Simulation summary

formula & symmetry & system & lab value & method & remark & E$_{surf}$ [J m⁻²] \\
\hline
trigonal Sc$_{2}$InN$_{3}$ (10-10) & P-3m1, trigonal & t$_{film}$ = 11.2 Å & - & PBE & doubtful: it includes the strain energy of another functional's geometry & 2.71 \\
hexagonal NaAuTe (11-20) & P6$_{3}$/mmc, hexagonal & t$_{film}$ = 9.4 Å & - & PBE+D4 & doubtful: it includes the strain energy of another functional's geometry & 0.31 \\
rhombohedral CuInPI (11-20) & R3m, rhombohedral & t$_{film}$ = 10.3 Å & - & LDA & - & 0.53 \\
tetragonal Ta$_{3}$Ga$_{2}$ (1 0 0) & P4/mbm, tetragonal & t$_{film}$ = 6.9 Å & - & PET-OMAD-S (machine-learned potential) & - & 2.78 \\
trigonal InGaPSb (11-20) & P3m1, trigonal & t$_{film}$ = 4.2 Å & - & PBEsol & - & 0.29 \\
orthorhombic Pd$_{3}$P (0 1 0) & Pnma, orthorhombic & t$_{film}$ = 11.1 Å & - & PW91 & doubtful: it includes the strain energy of another functional's geometry & 1.11 \\
hexagonal Hf$_{3}$As$_{2}$S$_{3}$ (10-10) & P-62m, hexagonal & t$_{film}$ = 18.5 Å & - & r2SCAN & doubtful: it includes the strain energy of another functional's geometry & 1.49 \\
chalcopyrite CuInSe2 & I-42d & (110) surface, 4.2 Å film & - & PBE+D3(BJ) & doubtful: it includes the strain energy of another functional's geometry & 0.54 \\
wurtzite HgS & P63mc & (11-20) surface, 6.2 Å film & - & PET-MAD-S 1.6 (machine-learned potential) & doubtful: the cells may differ in a second way, such as a distortion that only some of them made, so their differences needn't come from the stated change & 0.12 \\
rhombohedral silver cobaltite (AgCoO$_{2}$) & R-3m, rhombohedral & (11-20) slab, t$_{film}$ = 8.5 Å & - & PBEsol & - & 1.54 \\
orthorhombic Pd$_{5}$PtGe$_{3}$ (0 1 0) & Amm2, orthorhombic & t$_{film}$ = 11.5 Å & - & PET-OMAD-S (machine-learned potential) & - & 1.46 \\
low cristobalite (silicon dioxide) & - & (1 0 0) slab, t$_{film}$ = 7.5 Å & SiO2 (phase not stated): mean surface energy 0.307 J/m² (silica) & BKS (force field) & - & 1.82 \\
tetragonal dinickel boride (Ni$_{2}$B) & I4/mcm, tetragonal & (1 0 1) slab, t$_{film}$ = 6.4 Å & - & SevenNet-0 (machine-learned potential) & - & 1.94 \\
monoclinic In$_{2}$Ga$_{2}$AlAs$_{5}$ (0 1 0) & Cm, monoclinic & t$_{film}$ = 4.1 Å & - & SCAN & doubtful: it includes the strain energy of another functional's geometry & 0.53 \\
tetragonal LaCuCoGe$_{2}$ (1 0 0) & I-4m2, tetragonal & t$_{film}$ = 8.3 Å & - & PBEsol & - & 1.39 \\
TiWRu2 & P4/mmm & (110) surface, 12.5 Å film & - & PET-OMat-S (machine-learned potential) & - & 2.37 \\
orthorhombic TiSnS$_{4}$ (1 1 0) & Imma, orthorhombic & t$_{film}$ = 10.2 Å & - & PBEsol & - & 0.35 \\
tetragonal Ru$_{2}$Al$_{3}$ (0 0 1) & I4/mmm, tetragonal & t$_{film}$ = 14.2 Å & - & PBEsol & - & 1.45 \\
monoclinic SnPbSTe (0 1 0) & Cm, monoclinic & t$_{film}$ = 6.6 Å & - & WC & doubtful: it includes the strain energy of another functional's geometry & 0.44 \\
ZrCuSiAs & P4/nmm & (100) surface, 9.1 Å film & - & PBE & doubtful: it includes the strain energy of another functional's geometry & 1.59 \\
4H-ZnS & P63mc & (11-20) surface, 9.5 Å film & - & r2SCAN & doubtful: it includes the strain energy of another functional's geometry & 0.53 \\
C54 TiGe2 & Fddd & (010) surface, 10.7 Å film & - & SevenNet-0 (machine-learned potential) & - & 0.79 \\
zinc-blende cadmium(II) telluride (1 1 0) & - & t$_{film}$ = 7.0 Å & - & PBE & - & 0.22 \\
Mn3Sn & P63/mmc & (0001) surface, 8.6 Å film & - & r2SCAN & doubtful: it includes the strain energy of another functional's geometry & 0.94 \\
rhombohedral BAlAsSb (11-20) & R3m, rhombohedral & t$_{film}$ = 7.7 Å & - & PBEsol & - & 0.84 \\
rhombohedral NiFe (10-10) & R-3m, rhombohedral & t$_{film}$ = 5.7 Å & - & MACE-MPA-0 (machine-learned potential) & - & 2.31 \\
tetragonal Sc$_{2}$Ni$_{2}$Sn (1 0 0) & P4/mbm, tetragonal & t$_{film}$ = 10.5 Å & - & PET-OMat-S (machine-learned potential) & - & 1.32 \\
CrSb2 & Pnnm & (010) surface, 3.4 Å film & - & PBE & not the ground state & 0.67 \\
monoclinic CoPdNi$_{2}$ (0 1 0) & C2/m, monoclinic & t$_{film}$ = 3.9 Å & - & MACE-MPA-0 (machine-learned potential) & - & 2.04 \\
monoclinic NiAgAl$_{2}$ (0 1 0) & C2/m, monoclinic & t$_{film}$ = 4.3 Å & - & vdW-DF & doubtful: it includes the strain energy of another functional's geometry & 1.24 \\
monoclinic Ge$_{2}$BiSbTe$_{5}$ (0 1 0) & Cm, monoclinic & t$_{film}$ = 6.1 Å & - & PET-OMat-S (machine-learned potential) & - & 0.05 \\
cotunnite strontium difluoride (0 0 1) & - & t$_{film}$ = 3.7 Å & SrF2 (fluorite, Fm-3m): surface energy 0.356 J/m² (controlled cleavage) & PET-MAD-S 1.6 (machine-learned potential) & - & 0.51 \\